DFT results

C3H12N12O2 (space group P-1)
functional: r2SCAN+rVV10
hole mass (at 8° from b): 37 m_e

α-silver metavanadate
functional: r2SCAN
hole mass (at 25° from [101]): 1.2 m_e
hole mass (at 11° from [10−1]): 3.7 m_e
hole mass (along b): 4.4 m_e

ferropseudobrookite (iron dititanate)
functional: r2SCAN+U
hole mass (along c): 15 m_e
hole mass (along b): 25 m_e
hole mass (along a): 45 m_e

RbErZnTe3 (space group Cmcm)
functional: r2SCAN+rVV10
hole mass (along a): 0.18 m_e
hole mass (along c): 1.3 m_e
hole mass (along b): 2.0 m_e

KSmSe4 (space group P4/nbm)
functional: r2SCAN+rVV10
hole mass (in the ab plane): 0.30 m_e
hole mass (along c): 26 m_e

C9H18O5 (space group P2_1)
functional: r2SCAN+rVV10
hole mass (along b): 3.7 m_e
hole mass (at 6° from [10−1]): 12 m_e
hole mass (at 31° from the normal to the bc plane): 14 m_e

Ca2La2CuTi3O12 (space group P4/mmm)
functional: r2SCAN
hole mass (in the ab plane): 0.42 m_e

CsCeIn2Br6 (space group R3)
functional: r2SCAN+U
hole mass (in the ab plane): 30 m_e
hole mass (along c): 45 m_e

AmGa2Se4 (space group Cccm)
functional: r2SCAN+rVV10
hole mass (along b): 36 m_e
hole mass (along a): 38 m_e
hole mass (along c): 42 m_e

C11H8BrN3O3 (space group P2_1)
functional: r2SCAN+rVV10
hole mass (at 2° from a): 7.9 m_e
hole mass (along b): 26 m_e

PSe (space group C2/m)
functional: r2SCAN+rVV10
hole mass (at 25° from [10−1]): 0.50 m_e
hole mass (along b): 0.73 m_e
hole mass (at 13° from [101]): 1.4 m_e

RhCoSr2O5 (space group Cmc2_1)
functional: r2SCAN+U
hole mass (along a): 2.8 m_e
hole mass (along b): 43 m_e

SnPt2Hf2Ge (space group Pm)
functional: r2SCAN
hole mass (along b): 0.56 m_e
hole mass (at 13° from the normal to the bc plane): 0.63 m_e
hole mass (at 13° from c): 0.70 m_e

Ca3CrTa3N8 (space group R-3m)
functional: r2SCAN
hole mass (in the ab plane): 0.80 m_e
hole mass (along c): 2.6 m_e

C4H4Br4O4Pb3 (space group Pbcn)
functional: r2SCAN+rVV10
hole mass (along a): 1.4 m_e
hole mass (along c): 1.6 m_e
hole mass (along b): 5.2 m_e

PaCuBO5 (space group C2/c)
functional: r2SCAN
hole mass (along [101]): 3.2 m_e
hole mass (along b): 3.9 m_e
hole mass (at 2° from [10−1]): 13 m_e

Be4KP3 (space group P4/mmm)
functional: r2SCAN
hole mass (in the ab plane): 0.28 m_e
hole mass (along c): 21 m_e

C8H9F8N4NiSb (space group P4/nmm)
functional: r2SCAN+rVV10
hole mass (in the ab plane): 15 m_e

RuRb4H6 (space group R-3c)
functional: r2SCAN
hole mass (in the ab plane): 32 m_e
hole mass (along c): 1.7 m_e

GdLiOS (space group P4/nmm)
functional: r2SCAN
hole mass (in the ab plane): 1.1 m_e
hole mass (along c): 1.5 m_e

Rb4P2Se6·4H2O (space group Pnnm)
functional: r2SCAN
hole mass (along c): 0.58 m_e
hole mass (along b): 2.0 m_e
hole mass (along a): 6.4 m_e

C5H14AsF3O2P2 (space group P-1)
functional: r2SCAN+rVV10
hole mass (at 5° from c): 1.9 m_e
hole mass (at 8° from the normal to the ac plane): 7.2 m_e
hole mass (at 16° from a): 20 m_e

Tl5Ag3P4S12 (space group C2/c)
functional: r2SCAN+rVV10
hole mass (at 2° from a): 0.76 m_e
hole mass (along b): 3.6 m_e
hole mass (at 2° from the normal to the ab plane): 4.8 m_e

NaO2F2 (space group P-1)
functional: r2SCAN+rVV10
hole mass (at 8° from [10−1]): 0.79 m_e
hole mass (at 4° from b): 34 m_e